With r2SCAN+rVV10, we obtain for one Bi atom on defect-free freestanding single-layer 1H-MoSe<sub>2</sub> (TS for passing through the sheet) an E<sub>def</sub> of the sheet of 7.24 eV. With r2SCAN+rVV10, we obtain for one Al atom on free-standing pristine monolayer h-BN, at 2% biaxial tension (at the transition state for passing through) an E<sub>def</sub> of the sheet of 10.72 eV. With r2SCAN+rVV10, we obtain for isolated Cs atom on defective free-standing ML 1H-WSe<sub>2</sub> (one V_Se, upper Se sublayer) (TS for passing through the sheet) an E<sub>def</sub> of the sheet of 7.52 eV. With r2SCAN+rVV10, we obtain for Cu adatom on pristine freestanding monolayer h-BN (TS for passing through the sheet) an E<sub>def</sub> of the sheet of 9.88 eV. Calculations on single Li atom on suspended 1H-MoS<sub>2</sub> monolayer with a nearest opposite-face pair of S vacancies at 2% biaxial tension (TS for passing through the sheet) with r2SCAN+rVV10 (remark: the path crosses beside the opening) yield an E<sub>def</sub> of the sheet of 2.14 eV. With r2SCAN+rVV10, we obtain for one Hf atom on defect-free freestanding single-layer 1H-WSe<sub>2</sub> (TS for passing through the sheet) (remark: the highest hop lies on one face, not in the crossing) an E<sub>def</sub> of the sheet of 1.07 eV. With r2SCAN+rVV10, we obtain for one In atom on defect-free freestanding single-layer 1H-MoS<sub>2</sub> (TS for passing through the sheet) an E<sub>def</sub> of the sheet of 8.01 eV. With rev-vdW-DF2, we obtain for isolated Au atom on defective free-standing ML 1H-TaS<sub>2</sub> (one V_S, upper S sublayer) (TS for passing through the sheet) an E<sub>def</sub> of the sheet of 3.90 eV. Calculations on a single Pt atom on unsupported pristine monolayer hexagonal BN at 4% equibiaxial tensile strain (TS for passing through the sheet) with r2SCAN+rVV10 yield an E<sub>def</sub> of the sheet of 7.68 eV. With r2SCAN+rVV10, we obtain for single Ru atom on unsupported 1H-phase MoSe<sub>2</sub> monolayer with a Mo vacancy and three of the Se atoms bonded to it also missing, cut from the upper face (TS for passing through the sheet) an E<sub>def</sub> of the sheet of 1.11 eV. With r2SCAN+rVV10, we obtain for one aluminum atom on an unsupported 1H-WS<sub>2</sub> monolayer with two neighbouring sulfur vacancies on the upper side (TS for passing through the sheet) an E<sub>def</sub> of the sheet of 5.70 eV. Calculations on one iron atom on an unsupported 1H-WS<sub>2</sub> monolayer with two neighbouring sulfur vacancies on the upper side (TS for passing through the sheet) with r2SCAN+rVV10 yield an E<sub>def</sub> of the sheet of 5.06 eV. Calculations on isolated cadmium atom on a free-standing hexagonal BN monolayer with a single nitrogen vacancy (TS for passing through the sheet) with r2SCAN+rVV10 yield an E<sub>def</sub> of the sheet of 7.05 eV. Calculations on isolated Ir atom on defective free-standing ML 1H-MoTe<sub>2</sub> (one V_Te, upper Te sublayer) (TS for passing through the sheet) with r2SCAN+rVV10 yield an E<sub>def</sub> of the sheet of 1.82 eV. Calculations on one Au atom on free-standing monolayer 1T-TiS2 with one S vacancy in the upper face (at the transition state for passing through) with r2SCAN+rVV10 yield an E<sub>def</sub> of the sheet of 1.67 eV. Calculations on Ca adatom on free-standing DV-graphene with 4 rim C atoms exchanged for N (TS for passing through the sheet) with r2SCAN+rVV10 yield an E<sub>def</sub> of the sheet of 1.48 eV.